Simulation summary

formula	functional	remark	300 K min. thermal conductivity (Cahill-Pohl) [W/(m K)]	high-T Cahill-Watson-Pohl minimum thermal conductivity [W/(m K)]	longitudinal sound speed cL [km s⁻¹]	transverse sound velocity [km s⁻¹]
amorphous Si51Al49 oxynitride with 31% N	r²SCAN+rVV10	a learned potential made the glass	1.4	1.9	8.03	4.64
amorphous La0.46Hf0.31Al0.23O1.66	r²SCAN+rVV10	a learned potential made the glass	0.81	0.88	4.64	2.39